Calculated properties

- ordered Ba0.5Sr0.5TiO3 in Pm, +1.5% uniaxial deformation along [100]: GGA-PBE strain energy 0.310 meV atom⁻¹, stress along the uniaxial loading direction (positive for tension) 0.583 GPa
- InGaN2 in P3m1, -1.5% uniaxial strain along [1-100]: GGA-PBE strain energy 1.849 meV atom⁻¹, stress along the uniaxial loading direction (positive for tension) -2.775 GPa
- IrMn6Pd in P-6m2, +1.6% [0001] uniaxial strain, lateral dimensions fixed: PET-OMAD-S (machine-learned potential) strain energy 4.480 meV atom⁻¹, stress along the uniaxial loading direction (positive for tension) 7.816 GPa
- L12 MgAg3 in Pm-3m, +1.5% biaxial strain in the (001) plane: TPSS (remark: doubtful) strain energy 2.580 meV atom⁻¹
- AuCsTe in Pmma, (001)-plane biaxial strain: -1.2%: PET-OMat-S+D3(BJ) (machine-learned potential) strain energy 0.550 meV atom⁻¹, average in-plane stress (tensile positive) -0.191 GPa
- ClCs in Pm-3m, ε_biax = -4.5% in the (110) plane, all other strains zero: PET-OMAD-S (machine-learned potential) strain energy 22.08 meV atom⁻¹, average in-plane stress (tensile positive) -2.708 GPa
- Ge2NbSi6Ti2Zr in C222, (010)-plane biaxial strain: -0.8%: PET-OMat-S (machine-learned potential) strain energy 1.684 meV atom⁻¹, average in-plane stress (tensile positive) -2.244 GPa
- Mo4SSeTe6 in P3m1, -1.6% biaxial strain in the (0001) plane: rev-vdW-DF2 strain energy 6.819 meV atom⁻¹, average in-plane stress (tensile positive) -2.877 GPa
- KLaO6Ru2 in P4/mmm, +1.2% shear deformation between [110] and [001]: MACE-MPA-0 (machine-learned potential) strain energy 0.353 meV atom⁻¹, shear stress τ 0.739 GPa
- GaS, two-dimensional (2D) nanosheet, strained +1.5% along both in-plane axes: CHGNet 0.3.0 (machine-learned potential) strain energy 2.305 meV atom⁻¹, avg. in-plane σ_2D (tension > 0) 0.781 N/m
- CdZn3SSe3 in R3m, -1% uniaxial strain along [1-100]: SevenNet-l3i5 (machine-learned potential) strain energy 0.406 meV atom⁻¹, stress along the uniaxial loading direction (positive for tension) -0.531 GPa
- CdSnTe2 in Cmmm, +4.5% shear strain between [010] and [001]: DFT-LDA strain energy 3.025 meV atom⁻¹, shear stress τ 0.768 GPa
- S2SeTi3 in P-6m2, -1% uniaxial deformation along [0001]: GGA-PBE strain energy 1.397 meV atom⁻¹, stress along the uniaxial loading direction (positive for tension) -2.606 GPa
- AuCu3Sn4 in P2/m, +1.6% biaxial strain in the (001) plane: GGA-PBE (remark: doubtful) strain energy 2.155 meV atom⁻¹
- wurtzite InN in P63mc, +2% biaxial strain in the (0001) plane: GFN1-xTB (tight binding) strain energy 5.633 meV atom⁻¹, average in-plane stress (tensile positive) 2.531 GPa
- SiO2 in Pna21, -1.5% biaxial strain in the (001) plane: non-SCC DFTB (tight binding) strain energy 1.057 meV atom⁻¹, average in-plane stress (tensile positive) -0.816 GPa
- PtRh in R-3m, +1.12% shear deformation between [0001] and [11-20]: PET-OMat-S (machine-learned potential) strain energy 0.554 meV atom⁻¹, shear stress τ 1.072 GPa
- SiC2 in P-3m1, -1% biaxial strain in the (0001) plane: non-SCC DFTB (tight binding) strain energy 3.509 meV atom⁻¹, average in-plane stress (tensile positive) -6.149 GPa
- Ga3Hf3Ti2 in P6_3/mcm, (0001)-plane biaxial strain: +2.4%: PET-OMAD-S (machine-learned potential) strain energy 14.84 meV atom⁻¹, average in-plane stress (tensile positive) 5.235 GPa
- Al3Co2CuW2 in Pmmm, (100)-plane biaxial strain: -0.75%: EAM (force field) (remark: doubtful: it relaxed to a cell whose proportions differ from the given one's by over 8%) strain energy 0.543 meV atom⁻¹, average in-plane stress (tensile positive) -0.805 GPa
- Al4GaN6Y in Cm, (100)-plane biaxial strain: +1.5%: GGA-PBEsol strain energy 4.658 meV atom⁻¹, average in-plane stress (tensile positive) 4.264 GPa
- grattarolaite (Fe3O7P) in R3m, (0001)-plane biaxial strain: -2.4%: PET-OMat-S (machine-learned potential) (remark: not the ground state) strain energy 7.330 meV atom⁻¹, average in-plane stress (tensile positive) -4.006 GPa
- thortveitite (O7Sc2Si2), (001)-plane biaxial strain: +2%: rigid-ion Morse (force field) strain energy 6.377 meV atom⁻¹, average in-plane stress (tensile positive) 4.254 GPa
- ordered MoS1.75Se0.25 in Cm, +1.5% [010] uniaxial strain, lateral dimensions fixed: PBE+D3(BJ) strain energy 2.418 meV atom⁻¹, stress along the uniaxial loading direction (positive for tension) 3.172 GPa
- BrCrS, two-dimensional (2D) nanosheet, uniaxial strain ε_yy = -1.2%, y in-plane and ⊥ shortest lattice vector: PET-OMat-S (machine-learned potential) strain energy 1.308 meV atom⁻¹, uniaxial stress (tension positive) -1.271 N/m
- HfPtS4 in P2/m, -2% uniaxial deformation along [100]: PBE+D3(BJ) strain energy 1.119 meV atom⁻¹, stress along the uniaxial loading direction (positive for tension) -0.836 GPa
- cassiterite (O2Sn), (001)-plane biaxial strain: +2.4%: PET-OMat-S+D3(BJ) (machine-learned potential) strain energy 11.78 meV atom⁻¹, average in-plane stress (tensile positive) 6.037 GPa
- As3Ga2In in P3m1, (10-10)-plane biaxial strain: -0.8%: PBEsol+D4 strain energy 1.201 meV atom⁻¹, average in-plane stress (tensile positive) -1.032 GPa
- As2LaLiV in Pmmm, (100)-plane biaxial strain: +2.4%: PET-OMat-S (machine-learned potential) strain energy 7.838 meV atom⁻¹, average in-plane stress (tensile positive) 2.558 GPa
- InGaNSb in R3m, +2.4% biaxial strain in the (0001) plane: MACE-MPA-0 (machine-learned potential) strain energy 7.250 meV atom⁻¹, average in-plane stress (tensile positive) 2.176 GPa
- Ge4HfTaZr2 in Pmmm, ε_biax = +1% in the (010) plane, all other strains zero: PET-OMAD-S (machine-learned potential) strain energy 4.194 meV atom⁻¹, average in-plane stress (tensile positive) 3.635 GPa
- SnGe2Si3N8 in Pm, -1% uniaxial strain along [100]: GGA-PBEsol strain energy 0.734 meV atom⁻¹, stress along the uniaxial loading direction (positive for tension) -1.823 GPa